Computed values

## (Al2O3)0.739(MgO)0.157(HfO2)0.104 glass
r2SCAN+rVV10 results
remark: a learned potential made the glass
mass per unit volume: 3.633 g/cm^3
Young modulus: 146.147 GPa
mean coordination of the cations: 4.638
avg. bond length: 1.846 angstrom
ΔE_form: -3.236 eV/atom

## amorphous In77Sn17Ga6 oxide
r2SCAN+rVV10 results
remark: a learned potential made the glass
mass per unit volume: 6.805 g/cm^3
Young modulus: 108.045 GPa
mean coordination of the cations: 5.667
avg. bond length: 2.134 angstrom
ΔE_form: -1.796 eV/atom

## (In2O3)0.325(SnO2)0.517(SiO2)0.159 glass
r2SCAN+rVV10 results
remark: a learned potential made the glass
mass per unit volume: 6.240 g/cm^3
Young modulus: 112.236 GPa
mean coordination of the cations: 5.527
avg. bond length: 2.071 angstrom
ΔE_form: -1.919 eV/atom

## Si0.87La0.13O1.24N0.46 glass
a learned potential results
density (d): 3.104 g/cm^3
atomic number density ρ_0: 73.452 atoms/nm³
average cation CN: 4.362

## (Ta2O5)0.67(La2O3)0.33 glass
r2SCAN+rVV10 results
remark: a learned potential made the glass
mass per unit volume: 7.243 g/cm^3
Young modulus: 79.861 GPa
mean coordination of the cations: 6.229
avg. bond length: 2.178 angstrom
ΔE_form: -3.295 eV/atom

## Ge21Sb10Te9Se60 glass (at.%)
r2SCAN+rVV10 results
remark: a learned potential made the glass
volumetric mass density: 4.57 g/cm^3

## amorphous Zn52In29Si19 oxide
r2SCAN+rVV10 results
remark: a learned potential made the glass
volumetric mass density: 5.37 g/cm^3

## (Al2O3)0.449(SiO2)0.551 glass
r2SCAN+rVV10 results
remark: a learned potential made the glass
volumetric mass density: 2.73 g/cm^3

## Ta50B22N28 glass (at.%)
r2SCAN results
remark: a learned potential made the glass
mass per unit volume: 13.147 g/cm^3
average coordination number: 9.247
avg. bond length: 2.531 angstrom
ΔE_form: -0.641 eV/atom

## amorphous Cu53Ni33Si14
r2SCAN results
remark: a learned potential made the glass
mass per unit volume: 8.299 g/cm^3
average coordination number: 12.127
avg. bond length: 2.514 angstrom
ΔE_form: -0.076 eV/atom

## Ge9Se83S8 glass (at.%)
r2SCAN+rVV10 results
remark: a learned potential made the glass
volumetric mass density: 4.00 g/cm^3

## Sb39Se61 glass (at.%)
r2SCAN+rVV10 results
remark: a learned potential made the glass
volumetric mass density: 5.22 g/cm^3

## amorphous As22Te49S29
r2SCAN+rVV10 results
remark: a learned potential made the glass
volumetric mass density: 4.69 g/cm^3

## In2O3–Ga2O3–ZnO glass (46.7 mol% In2O3, 20 mol% Ga2O3, 33.3 mol% ZnO)
r2SCAN+rVV10 results
remark: a learned potential made the glass
volumetric mass density: 6.25 g/cm^3

## (Ga2O3)0.305(Ta2O5)0.258(HfO2)0.438 glass
r2SCAN+rVV10 results
remark: a learned potential made the glass
volumetric mass density: 7.28 g/cm^3

## amorphous Fe60B20P12Co8
r2SCAN results
remark: a learned potential made the glass
mass per unit volume: 7.052 g/cm^3
average coordination number: 11.69
avg. bond length: 2.441 angstrom
ΔE_form: -0.077 eV/atom

## (HfO2)0.663(Al2O3)0.163(SiO2)0.174 glass
r2SCAN+rVV10 results
remark: a learned potential made the glass
mass per unit volume: 6.720 g/cm^3
Young modulus: 126.402 GPa
mean coordination of the cations: 5.417
avg. bond length: 1.985 angstrom
ΔE_form: -3.445 eV/atom

## glassy Fe71B23C6 (at.%)
r2SCAN results
remark: a learned potential made the glass
volumetric mass density: 7.17 g/cm^3

## (Ta2O5)0.818(TiO2)0.182 glass
r2SCAN+rVV10 results
remark: a learned potential made the glass
volumetric mass density: 7.16 g/cm^3

## (Al2O3)0.37(MgO)0.384(TiO2)0.137(SiO2)0.11 glass
a learned potential results
density (d): 2.936 g/cm^3
atomic number density ρ_0: 83.945 atoms/nm³
average cation CN: 4.550

## Ge8Sb29Te10Se53 glass (at.%)
r2SCAN+rVV10 results
remark: a learned potential made the glass
volumetric mass density: 5.06 g/cm^3

## amorphous Sb18Ge14Te51Se17
r2SCAN+rVV10 results
remark: a learned potential made the glass
volumetric mass density: 5.43 g/cm^3

## Ge24As30Te26S20 glass (at.%)
r2SCAN+rVV10 results
remark: a learned potential made the glass
volumetric mass density: 4.56 g/cm^3

## (Bi2O3)0.333(ZrO2)0.667 glass
r2SCAN+rVV10 results
remark: a learned potential made the glass; the cells have voids
volumetric mass density: 7.08 g/cm^3